{"compound": "LaRbO2", "space_group": "P6_3/mmc, hexagonal", "system": "with the lattice vectors of KLaO2", "method": "PBEsol", "static relative permittivity": 16.0}
{"compound": "InYSe2", "space_group": "R-3m, rhombohedral", "method": "HSE06", "calculated energy band gap [eV]": 0.98}
{"compound": "VRbI3", "space_group": "P6_3/mmc, hexagonal", "system": "with the lattice vectors of CsVI3", "method": "HSE06", "maximum site-projected spin moment [μB]": 2.819, "experiment": "unstrained VRbI3 (P63/mmc): ordered moment 1.4 μB (for V, extrapolated to 0 K)"}
{"compound": "Al8NiTi2", "space_group": "P4/mmm, tetragonal", "method": "optPBE-vdW", "calculated energy band gap [eV]": 0.00}
{"compound": "La4Pd2Zn2BC", "space_group": "I4/mmm", "system": "+1.2% uniaxial strain along [100]", "method": "PBEsol", "electronic DOS in a window of about ±0.2 eV centered on the Fermi energy [states/eV per atom]": 0.668, "E(ε) − E(0) [meV per atom]": 0.475, "uniaxial stress (tension positive) [GPa]": 0.557}
{"compound": "ZnHgCdSe3", "space_group": "Imm2, orthorhombic", "method": "WC", "V/N [Å^3/atom]": 26.4}
{"compound": "Sr4AsBiO", "space_group": "I4mm", "method": "HSEsol", "calculated direct band gap [eV]": 1.708}
{"compound": "Ti6Zn2AlIn3", "space_group": "I4mm", "method": "OFR2", "electronic DOS in a window of about ±0.4 eV centered on the Fermi energy [states/eV per atom]": 0.872}
{"compound": "BaGeAs2O8", "space_group": "C2/m, monoclinic", "system": "-2% equibiaxial strain in (001)", "method": "PBEsol", "V/N [Å^3/atom]": 13.5}
{"compound": "antifluorite Li2O", "system": "+2.4% uniaxial strain parallel to [110]", "method": "HSE06+BSE", "binding energy of the first direct exciton [eV]": 0.955, "excitation energy of the lowest-lying bright excitonic state [eV]": 6.015, "n_BSE(589 nm)": 1.837, "experiment": "unstrained Li2O (cubic, Fm-3m): refractive index 1.644 (at 589 nm, 298 K)"}
{"compound": "ScSb3SeTe5", "space_group": "R3m, rhombohedral", "method": "HSE06+D3(BJ)", "remark": "doubtful: it includes the strain energy of another functional's geometry", "E_form [eV atom⁻¹]": -0.48}
{"compound": "V4C2SSe", "space_group": "P-6m2, hexagonal", "method": "vdW-DF2", "calculated energy band gap [eV]": 0.00}